Computed values

* CdTe in Pnma, (001) surface, 15.3 Å film: MGGAC ionization potential 5.99 eV [observed: CdTe (phase not stated): ionisation energy = 5.78 eV (photothreshold)]
* (100)-oriented tetragonal Cr8V surface in I4/mmm, 12.7 Å thick film: PBEsol (remark: doubtful: a missing or small moment may come from starting with too little spin, or none) surface energy 4.13 J/m²
* cubic GaZnIrTi in F-43m: PBEsol+DMFT largest lasting moment of a d shell in the paramagnet 0.000 μB, largest instantaneous moment of a d shell 1.608 μB
* hexagonal Sn3AgHf5 in P63/mcm, zirconium substituting for hafnium (7-fold site), on 1 of 20 sublattice sites: HSE06 density of states within about 0.4 eV of the Fermi level 0.529 states/eV per atom
* (110)-oriented cubic InCuPtMg surface in F-43m, 4.5 Å thick film: r²SCAN+SOC computed band gap 0.00 eV
* cubic InZnPd2 in Fm-3m: r2SCAN lattice constant a 6.317 Å
* CrPt3 in I4/mmm, neutral Pt-on-Cr antisite, 32-atom cell, Cr-rich: PET-OMat-S (machine-learned potential) formation energy 0.97 eV
* (110)-oriented tetragonal PdCo4Hf5 surface in P4/mmm, 8.8 Å thick film: r2SCAN surface energy 2.01 J/m²
* Sr2PbC3O9 in C2: r2SCAN mean distance from Pb to its 6 nearest neighbours 2.698 Å, mean distance from Sr to its 6 nearest neighbours 2.514 Å
* Ru2Ir2Co in Immm: PBEsol+DMFT computed band gap 0.00 eV
* (100)-oriented tetragonal MoTaO4 surface in I41md, 3.4 Å thick film: PBEsol work function 5.46 eV
* (010)-oriented orthorhombic ordered Mg0.5Cd0.5O surface in Pmmn, 9.0 Å thick film: HSE06 mean distance to the nearest neighbour 2.166 Å, distance between the film's outermost nuclei 6.871 Å, shortest distance between two atoms 2.100 Å